DFT results

formula	case	functional	remark	formation energy (against H2(g)) [eV]
atomic H adsorbed on Ru(0001) precovered with 2.5 (Cp) per nm²	1.59 nm² cell	r2SCAN+rVV10//rev-vdW-DF2	the same calculation in rev-vdW-DF2 missed its lab check on clean surfaces	-0.87